Calculated properties

MACE-MPA-0 (machine-learned potential) predicts that HfAu$_{2}$Al (P6$_{3}$/mmc, No. 194) has a G$_{H}$ of 57.47 GPa, a Young's modulus (Voigt–Reuss–Hill average) of 152.0 GPa, a single-crystal elastic constant C11 of 218.5 GPa, a single-crystal elastic constant C12 of 113.7 GPa, a single-crystal elastic constant C13 of 81.35 GPa and a single-crystal elastic constant C33 of 298.4 GPa.
rVV10 predicts that TiP$_{2}$O$_{6}$F$_{2}$ (P-3, No. 147) has a G$_{H}$ of 25.64 GPa, a Young's modulus (Voigt–Reuss–Hill average) of 59.73 GPa, a single-crystal elastic constant C11 of 101.7 GPa, a single-crystal elastic constant C12 of -10.95 GPa and a single-crystal elastic constant C13 of 21.81 GPa.
MACE-MPA-0+D3(BJ) (machine-learned potential) predicts that Ga$_{5}$AlAs$_{2}$Sb$_{4}$ (Pm, No. 6) has a G$_{H}$ of 26.84 GPa, a Young's modulus (Voigt–Reuss–Hill average) of 69.59 GPa, a Poisson's ratio (Voigt–Reuss–Hill average) of 0.296 and an estimated Vickers hardness (empirical correlation) of 4.053 GPa.
PET-MAD-S 1.6 (machine-learned potential) predicts that V$_{3}$W$_{3}$N$_{4}$ (P4mm, No. 99) has a G$_{H}$ of 128.2 GPa, a Young's modulus (Voigt–Reuss–Hill average) of 335.2 GPa, a single-crystal elastic constant C11 of 450.9 GPa, a single-crystal elastic constant C12 of 244.6 GPa, a single-crystal elastic constant C13 of 191.5 GPa and a single-crystal elastic constant C33 of 449.2 GPa.